Calculated properties

r2SCAN with HSE06 band edges run on Bi₂MgO₄ (space group C2/m), Li_Mg finished: number of unpaired spins in charge state +1 = 0.00, number of unpaired spins in charge state 0 = 1, number of unpaired spins in charge state -1 = 0.00
r2SCAN with HSE06 band edges run on Na₈Ga₂O₇ (space group P2₁/c), Mg_Ga, Wyckoff 4e, x = 0.19, y = 0.72, z = 0.15 (remark: further charges may be stable) finished: number of unpaired spins in charge state 0 = 1, number of unpaired spins in charge state -1 = 0.00
r2SCAN with HSE06 band edges run on LaPdSbO6 (space group P312), Pd on Sb's site finished: number of unpaired spins in charge state +1 = 2, number of unpaired spins in charge state 0 = 1, number of unpaired spins in charge state -1 = 0.00
r2SCAN with HSE06 band edges run on Ca2Al2Hf2O9 (space group Pbcn), F on O's site, site 8d at 0.01 0.23 0.93 (remark: further charges may be stable) finished: number of unpaired spins in charge state +1 = 0.00, number of unpaired spins in charge state 0 = 1, number of unpaired spins in charge state -1 = 0.00
r2SCAN with HSE06 band edges run on Pb₂ZrTiO₆ (space group R3m), Fe_Ti (remark: further charges may be stable) finished: number of unpaired spins in charge state +1 = 3, number of unpaired spins in charge state -1 = 5, number of unpaired spins in charge state -2 = 4
r2SCAN with HSE06 band edges run on Cu₂Ga₂Se₃S (space group C2), Va_S finished: number of unpaired spins in charge state 0 = 0.00, number of unpaired spins in charge state -1 = 1, number of unpaired spins in charge state -2 = 0.00
r2SCAN with HSE06 band edges run on zircon-type ScVO₄ (space group I4₁/amd), Cr_Sc finished: number of unpaired spins in charge state +3 = 0.00, number of unpaired spins in charge state +2 = 1, number of unpaired spins in charge state +1 = 2, number of unpaired spins in charge state 0 = 3, number of unpaired spins in charge state -1 = 4
r2SCAN with HSE06 band edges run on Ag₂HfF₆ (space group P6̄2m), Sc_Hf (remark: further charges may be stable) finished: number of unpaired spins in charge state 0 = 1, number of unpaired spins in charge state -1 = 0.00
r2SCAN with HSE06 band edges run on SrCu₂GeSe₄ (space group Ama2), N_Se, site 4b, x/a = 0.25, y/b = 0.05, z/c = 0.25 (remark: further charges may be stable) finished: number of unpaired spins in charge state 0 = 1, number of unpaired spins in charge state -1 = 0.00
r2SCAN with HSE06 band edges run on SrGa₂Ge₂O₈ (space group P2₁/c), Si_Ga, Wyckoff 4e, x = 0.07, y = 0.69, z = 0.05 finished: number of unpaired spins in charge state +1 = 0.00, number of unpaired spins in charge state 0 = 1, number of unpaired spins in charge state -1 = 0.00
r2SCAN with HSE06 band edges run on SrCa₄O₅ (space group C2/m), Va_Sr finished: number of unpaired spins in charge state -1 = 1, number of unpaired spins in charge state -2 = 0.00
r2SCAN with HSE06 band edges run on HgBeSe₂ (space group I4̄2d), Co_Hg finished: number of unpaired spins in charge state 0 = 3, number of unpaired spins in charge state -1 = 2
r2SCAN with HSE06 band edges run on Sr₆SnO₈ (space group Fm3̄m), Sb_Sn (remark: further charges may be stable) finished: number of unpaired spins in charge state +1 = 0.00, number of unpaired spins in charge state 0 = 1
r2SCAN with HSE06 band edges run on alpha-GaF₃, Si_Ga (remark: further charges may be stable) finished: number of unpaired spins in charge state +1 = 0.00, number of unpaired spins in charge state 0 = 1
r2SCAN with HSE06 band edges run on BaGa(BO₃)F₂ (space group P6₃/m), Si_B finished: number of unpaired spins in charge state +1 = 0.00, number of unpaired spins in charge state 0 = 1, number of unpaired spins in charge state -1 = 0.00
r2SCAN with HSE06 band edges run on Ba₂LaBiO₆ (space group C2/m), Va_Ba finished: number of unpaired spins in charge state +4 = 0.00, number of unpaired spins in charge state +2 = 0.00, number of unpaired spins in charge state +1 = 1, number of unpaired spins in charge state 0 = 0.00, number of unpaired spins in charge state -2 = 0.00